| Compound | Space group | System | Functional | Remark | Result |
|---|---|---|---|---|---|
| perovskite SrTiO3 with 4 Ca for Sr in 8 formula units | - | one quasi-random cell, (001) film at +3% biaxial strain, space group Pm, pseudocubic axes a ≤ b | LDA | not checked against measurements; the perovskite cell's tilts and polarity may come from its cation order; for one orientation of the dopants; omits the quantum motion that keeps real SrTiO3 non-polar; includes local shifts around the defects | mean polar displacement Δ_Ti along a 0.189 Å; average Ti polar off-centering along b 0.120 Å; c component of the average Ti polar displacement 0.000 Å |
| Mg₅Tl₂ | Ibam | r2SCAN structure, axes c < a < b | LAK + Boltzmann transport with a constant mean free path | not checked against measurements | three-axis average of the transverse orbital MR at a field-mean free path product of 100 T nm 5.0 %; three-axis average of the transverse orbital MR at a field-mean free path product of 1000 T nm 81 %; orbital LMR at B × MFP = 100 T nm (mean of three axes) 2.7 %; orbital LMR at B × MFP = 1000 T nm (mean of three axes) 31 % |
| (110) facet of RhAl, Al/Rh-terminated, with adsorbed CO | - | 1.01 nm² cell | rev-vdW-DF2 | a forced packing, past saturation | work function at an adsorbate density of 12.9 nm⁻² 5.45 eV; mean net charge per adsorbate from Bader analysis, coverage 12.9 per nm² -0.26 e; work function at an adsorbate density of 13.8 nm⁻² 5.52 eV; mean net charge per adsorbate from Bader analysis, coverage 13.8 per nm² -0.27 e; work function at an adsorbate density of 15.8 nm⁻² 5.57 eV; mean net charge per adsorbate from Bader analysis, coverage 15.8 per nm² -0.29 e |
| initially bare Si(100), with buckled dimers (p(2×2)), after adsorbing 10.2 Br per nm² | - | reaction HBr(g) → Br(surface) + 1/2 H2(g), 1.18 nm² cell | HSE06//r2SCAN+rVV10 | r2SCAN+rVV10 missed its lab check on metals; a rebuilt layer, which a real surface needn't reach | mean ΔE_rxn from zero up to this coverage -1.14 eV |
| clean molybdenum (110) surface | - | reaction [C5H7O2]* + Mo(NtBu)2(NMe2)2 → NMe2* + [C5H7O2]Mo(NtBu)2(NMe2)* (Mo(NtBu)2(NMe2)2 = bis(tert-butylimido)bis(dimethylamido)molybdenum) at a full inhibitor layer of acetylacetone (enol) (bound by Hacac → C5H7O2* + ½ H2; 3.3 per nm²), 1.54 nm² cell, gas at 10 Pa | transition-state theory on rev-vdW-DF2//r2SCAN+rVV10 | not checked against measurements; from a constrained structure, not a true saddle; the final products' energy is unknown; with estimated vibrations | log₁₀ of the net reaction rate per surface site (s⁻¹) at 150 °C, side reactions ignored -53.5; log₁₀ of the net reaction rate per surface site (s⁻¹) at 250 °C, side reactions ignored -44.5; log₁₀ of the net reaction rate per surface site (s⁻¹) at 350 °C, side reactions ignored -38.4 |
| melt-quenched amorphous InGaZnO₄ (quench rate 3 K/ps) | - | O atom (bonded to 1 In, 2 Ga and 1 Zn; 3.64 Å from the defect) at an O vacancy holding one H (charge +1; as H on metal; the missing O was bonded to 3 In; nearest metals In at 1.9 Å, In at 2.2 Å, In at 2.3 Å, Ga at 2.9 Å and Ga at 3.5 Å) | r2SCAN | such values missed their lab check; a learned potential made the glass | NQCC C_Q for ¹⁷O -1.93 MHz; asymmetry ηQ of the quadrupole coupling tensor 0.54 |
| clean RuAl(110) slab | - | N atom (in C8H24N4Ta; bonded to 2 C and Ta, and to Ru of the surface; one of 2 alike) of reacted Ta(NMe2)5 (split into C8H24N4Ta (on Al and Ru), C2H5N (on Al and Ru) and H (on Ru)), coverage 1.00 per nm² | PBEsol ΔSCF on r2SCAN+rVV10 geometries | not checked against measurements; other products may be lower | N 1s core-level shift with respect to the mean of the nonequivalent N sites bound to 2 C and Ta in gaseous PDMAT after adding the adsorbate-free surface's work function 0.47 eV |
| Cl on O's site in amorphous In-Ga-Zn oxide (In:Ga:Zn = 1:3:2) | - | mean over sites | HSE06 | a learned potential made the glass; not checked against measurements | reaction energy ΔE for V_O (charge 0) + ½Cl₂ → filled site (charge +1) with EF at the conduction band minimum (negative if favourable) -0.95 eV; reaction energy ΔE for V_O (charge +2) + ½Cl₂ → filled site (charge +1) with EF at the conduction band minimum (negative if favourable) -1.62 eV |
| SiO₂ on (001)-oriented Si | - | Si dangling bond (backed by three Si, a model of the Pb1 centre) near the interface, 0.6 Å into the Si from interface 2, total charge 0, reaction: Si-H + H′2 → Si-H′ + HH′ | r2SCAN | one path at one site in one model; only H's modes are counted; the same calculation in HSE06 missed its lab check | zero-point energy of the transition state minus that of the reactant state, with hydrogen -0.028 eV; zero-point energy of the transition state minus that of the reactant state, with deuterium -0.020 eV; ZPVE correction to the reverse reaction barrier with H -0.021 eV; ZPE correction to the reverse activation energy (D) -0.015 eV; reaction ZPE change, products minus reactants, with ¹H -0.007 eV; zero-point energy correction to the reaction energy, with deuterium -0.005 eV |
| hexagonal-phase La₂O₃(0001) hydroxylated to 10.0 OH groups/nm² | - | reaction OH* + aniline → NHPh* + H2O, 1.20 nm² cell, gas at 10 Pa | transition-state theory on rev-vdW-DF2//r2SCAN+rVV10 | this method missed its lab check on sticking probabilities; includes a rearrangement of the surface; the slab has a lower form; the surface has many forms, and lower ones may exist | Arrhenius parameter Ea for the rate constant from the adsorbed state at 250 °C 0.23 eV; base-10 logarithm of the unimolecular rate constant from the adsorbed state in s⁻¹ at 250 °C 10.4 |
| two-atom system of uncharged He and Tl in free space | - | lowest electronic state found, spin-unrestricted | scalar-relativistic r2SCAN | - | ⟨S²⟩ at 2.4 Å 0.75; ⟨S²⟩ at 2.6 Å 0.75; ⟨S²⟩ at 2.8 Å 0.75 |
| the gas-phase dissociative ionization e⁻ + IrO2Cl → IrOCl + O⁺ + 2 e⁻ | - | - | CCSD(T)//ωB97X-D3(BJ) | not checked against measurements; some of this molecule's thresholds have a large triples correction; spin-contaminated | thermodynamic threshold energy at 0 K 18.34 eV |
| Al | Fm3̄m | Y substituting for Al at the (111) coherent twin boundary, relative to its site in the bulk | r2SCAN (VASP) | not checked against measurements; the reference site may not be converged | E_site at d = 0.0 Å from the fault center (hexagonal layer) -0.069 eV; site energy at 2.3 Å from the fault center (cubic stacking) -0.140 eV; site energy at 4.6 Å from the fault center (cubic stacking) 0.069 eV; site energy at 6.9 Å from the fault center (cubic stacking) 0.051 eV |
| the gas-phase dissociative electron attachment e⁻ + MnMe(CO)3 → MnMe(CO)2⁻ + CO | - | - | ωB97M-V//ωB97X-D3(BJ) | not checked against measurements; the double hybrid and the other functionals disagree; a ground state's spin is unsure; spin-contaminated | thermodynamic threshold energy at 0 K -0.62 eV |
| W(110) with 8.0 F/nm² on the terrace | - | etch step *WO2F + *F → WO2F2(g) (the W is an adatom, and takes F from the terrace), 1.13 nm² cell | rev-vdW-DF2//r2SCAN+rVV10 | not checked against measurements; the saddle may be that of another motion | ΔE‡ relative to the initial state 0.23 eV; reverse activation barrier relative to the adsorbed products 0.09 eV; maximum energy climb along the path through desorption, from any state to a later one 3.27 eV |
| hydroxylated monoclinic HfO2(-111), with 2.3 terminal OH and 2.3 bridging OH per nm², after adsorbing 4.6 HCl per nm² | - | removal of one surface atom as HfCl4(g), 1.31 nm² cell | RPBE//r2SCAN+rVV10 | not checked against measurements; an upper bound | lowest removal energy found among the sites, with any ligands supplied by the surface 2.63 eV |